DFT results

BaTeSe2 (space group P-42_1m) by r2SCAN+rVV10 => calculated density 5.94 g/cm³, energy above the convex hull of competing phases -35 meV atom⁻¹, atomization energy per atom 3.81 eV per atom
ZnGa2SiO6 (space group P4/nmm) by r²SCAN => net spin moment 0.00 μB/atom
ZnScO2 (space group P-6m2) by r²SCAN => calculated density 4.26 g/cm³, energy above the convex hull of competing phases 244 meV atom⁻¹, atomization energy per atom 5.37 eV per atom
SiO2 (space group R-3m) by r2SCAN+U+rVV10 => E_form -3.05 eV per atom; vs experimental value: SiO2 (alpha quartz, P3121): formation enthalpy = -910.7 kJ/mol (single crystal, 298.15 K)